formula	symmetry	case	theory	remark	result
ScPt2Hg	P4/mmm	-	r2SCAN	-	volume per atom 17.4 A^3/atom
Au3Ag4Cu2In3	P3m1	-	r2SCAN	-	volume per atom 17.9 A^3/atom
LuAgSSe	C2/m	-	PET-OMat-S+D3(BJ) (machine-learned potential)	-	B0 53 GPa
B2 PdAl	-	+1% strain applied along the [111] axis	HISS	-	theoretical band gap 0.00 eV
NbSn4S8Se2	P3m1	-	OFR2	-	density of states N(E) averaged over approximately EF ± 0.4 eV 0.164 states/eV per atom
MoIr3Al2	P4/mmm	-	RPA@r²SCAN	-	E_f -0.76 eV atom⁻¹
RuAl2	Fddd	-	r²SCAN+SOC	-	volume per atom 13.7 A^3/atom
C4F6	R-3m	at 3 GPa	rVV10	doubtful	me* 3.64 mₑ
PbCd2SeTe2	P3m1	-	r2SCAN	-	directionally averaged hole effective mass (harmonic mean) 0.360 mₑ
TaNbIr6	P-6m2	+1.5% biaxial strain in the (0001) plane	LDA	-	theoretical band gap 0.00 eV
ordered Cd0.25Hg0.5Zn0.25S	C2	-	Stillinger-Weber (force field)	-	energy difference ΔE with respect to the I-42m ordered configuration -1.343 meV atom⁻¹
gallium phosphide (GaP)	R-3m	applied [11-20]–[1-100] shear of +1.5%	LDA	-	total energy per atom referenced to zero strain 0.798 meV atom⁻¹; σ_shear 0.864 GPa